Computed values

Formula; Space group; System; Functional; Remark; Lowest resonance frequency of phonon scattering from scattering phase shifts, sharp and broad resonances alike [THz]
3C-SiC; F-43m; interstitial phosphorus atom (P_i), charge +5; PBEsol (partly with r2SCAN force constants) + T-matrix; "not checked against measurements; the defect's scattering is probably a little low; a charged defect's resonance can depend on the cell's size"; 4.5